Crystal & Space group & System & Method & Remark & Result \\
\hline
TaNbMn2Cr2 & Imm2 & on the lattice of TaNbV2Cr2 & r²SCAN & doubtful & mean distance to the closest neighbouring atom 2.596 Å; avg. NN distance at the Mn site (6 neighbors) 2.488 Å \\
Ba2NiAg3Si2 & P3m1 & on the lattice of Ba2NiCu3Si2 & r²SCAN & - & mean distance to the closest neighbouring atom 2.648 Å; avg. NN distance at the Ag site (6 neighbors) 2.597 Å \\
LaTiAl2O6 & P-3m1 & on the lattice of LaLuAl2O6 & GGA-PBEsol & - & mean distance to the closest neighbouring atom 1.955 Å; avg. NN distance at the Ti site (6 neighbors) 2.198 Å \\
CoNi$_3$Pd$_2$ & P3m1, #156 & in the CoNi$_3$Cu$_2$ lattice & GGA-PBEsol & - & mean distance to the closest neighbouring atom 2.393 Å; avg. NN distance at the Pd site (12 neighbors) 2.546 Å \\
Fe$_5$Ga$_4$Si & P4/mmm, #123 & in the Fe$_5$Al$_4$Si lattice & GGA-PBEsol & - & mean distance to the closest neighbouring atom 2.430 Å; Ga-site bond distance averaged over the first neighbor shell 2.557 Å \\
SnGe$_4$C & Cm, #8 & -1.5% strain along [001], no Poisson relaxation & r²SCAN & - & mean distance to the closest neighbouring atom 2.198 Å; minimum first-shell coordination distance d$_{min}$ of C 1.984 Å; longest C bond length in the first coordination shell 2.202 Å \\
Li$_2$AgSb & Amm2, #38 & in the In$_2$AgSb lattice & GGA-PBEsol & - & mean distance to the closest neighbouring atom 2.781 Å; Li-site bond distance averaged over the first neighbor shell 3.222 Å \\
MoReSe$_4$ & - & 2D slab, +1% uniaxial strain along the shortest lattice vector, other dimensions fixed & r²SCAN & - & mean distance to the closest neighbouring atom 2.510 Å; thickness t measured between outermost atomic centres 3.476 Å; minimum first-shell coordination distance d$_{min}$ of Se 2.488 Å; longest Se bond length in the first coordination shell 2.594 Å \\
V$_4$Mn & R$\bar{3}$m, #166 & in the V$_4$W lattice & r²SCAN & - & mean distance to the closest neighbouring atom 2.559 Å; avg. NN distance at the Mn site (8 neighbors) 2.585 Å \\
Hf$_3$SiO & Cmcm, #63 & +4.5% shear, axes [100] and [010] & r²SCAN & - & mean distance to the closest neighbouring atom 2.307 Å; minimum first-shell coordination distance d$_{min}$ of Hf 2.181 Å; longest Hf bond length in the first coordination shell 2.434 Å \\
Sc$_2$AuGa$_3$ & P3m1, #156 & +3.6% shear, axes [0001] and [11$\bar{2}$0] & r²SCAN & - & mean distance to the closest neighbouring atom 2.638 Å; minimum first-shell coordination distance d$_{min}$ of Ga 2.552 Å; longest Ga bond length in the first coordination shell 3.299 Å \\
C6H8Br4Hg2N2 & P-1 & on the lattice of C6H8Cl4Hg2N2 & r2SCAN+D3(BJ) & - & mean distance to the closest neighbouring atom 1.520 Å; Br-site bond distance averaged over the first neighbor shell 2.555 Å \\